HSE06 run on Co2Mo (Cmcm, no. 63), (001) facet, 6.1 Å slab (remark: doubtful) finished: work function Φ = 4.71 eV
r2SCAN run on Y2Au2Si3 (P21/m), neutral Au-on-Si antisite (3-fold site), 28-atom cell, from the pure elements (remark: doubtful) finished: formation enthalpy = -0.48 eV
LDA run on CuFeAg2As2O8 (P-4, no. 81) finished: N(E) within ~0.4 eV of E_F = 0.379 states/eV per atom, spin polarisation in the vicinity of the Fermi level = -44.03 %, largest local spin magnetic moment μ_spin = 3.717 μ_B
PBEsol run on La2S2Po (P-3m1, no. 164), Po-site Bi, x_Bi = 16.7% (remark: doubtful: the moment doesn't fit the electron count, so bands are partly filled on this k-mesh) finished: total magnetic moment per cell = 0.544 μ_B, largest local spin magnetic moment μ_spin = 0.139 μ_B
r²SCAN+SOC run on WTa2 (I4/mmm, no. 139), (001) facet, 14.6 Å slab finished: N(E) within ~0.2 eV of E_F = 0.734 states/eV per atom
GAM run on BiCdBaF (P4/nmm, no. 129), (100) facet, 4.6 Å slab (remark: doubtful: it includes the strain energy of another functional's geometry) finished: γ_surf = 0.30 J m⁻²
SG4 run on AgPd5 (C2/m, no. 12) finished: V/N = 14.8 Å^3/atom
r2SCAN run on W3Hf3C4Si2 (P3m1, no. 156), neutral Hf vacancy (site 3 of 3), 48-atom simulation cell finished: average displacement of first-nearest-neighbor atoms away from the defect site = 0.064 Å
MACE-MPA-0 (machine-learned potential) run on B8C4Se3S (C2, no. 5) finished: V/N = 10.0 Å^3/atom
PBEsol+U run on VYO3 (Pnma, no. 62), O-site Se (5-fold site), on 1 of 24 sublattice sites finished: total magnetic moment per cell = 16 μ_B, largest local spin magnetic moment μ_spin = 1.830 μ_B
PET-OMat-S (machine-learned potential) run on Ti4NbW3Cu4 (I4mm) finished: polycrystalline transverse sound velocity = 2.607 km/s, Debye temperature derived from elastic moduli = 352.1 K
PBEsol run on FePd8 (I4/mmm), neutral Pd vacancy (next to 1 Fe and 11 Pd), 27-atom cell finished: N(E) within ~0.4 eV of E_F = 1.098 states/eV per atom, spin polarisation in the vicinity of the Fermi level = -13.21 %, largest local spin magnetic moment μ_spin = 3.378 μ_B